LAK predicts that TaRh3 (P63/mmc) (remark: doubtful: it includes the strain energy of another functional's geometry) has an E_f of -0.54 eV atom⁻¹.
PBEsol predicts that Sr4SnS5 (R-3m) has an E_f of -1.84 eV atom⁻¹.
HSE06+D3(BJ) gives CuBrCl (P21/m) (remark: doubtful) an E_f of -0.65 eV atom⁻¹.
r2SCAN predicts that Y3LiCu2 (P4/mmm) has an E_f of -0.13 eV atom⁻¹.
LDA predicts that ordered AgAl0.5Ga0.5S0.5Se1.5 (P1) has an E_f of -0.56 eV atom⁻¹.
LDA gives CoBiTe (Pmn21) an E_f of -0.07 eV atom⁻¹.
r2SCAN predicts that Sc4Si3 (I-43d) has an E_f of -0.79 eV atom⁻¹.
PBEsol gives CaZrO3 (Cmcm) an E_f of -3.33 eV atom⁻¹. Experimentally, CaZrO3 (Pnma) has a formation enthalpy of -1765.2 kJ/mol (298 K).
PBEsol predicts that CaZnSn (C2/m) has an E_f of -0.49 eV atom⁻¹.
PBEsol gives HfZrSi (Ima2) an E_f of -0.82 eV atom⁻¹.
HSE06 gives WFe2ScN (P4/mmm) (remark: doubtful) an E_f of -0.04 eV atom⁻¹.
PBEsol gives TaCu5Al4 (P4/mmm) an E_f of -0.16 eV atom⁻¹.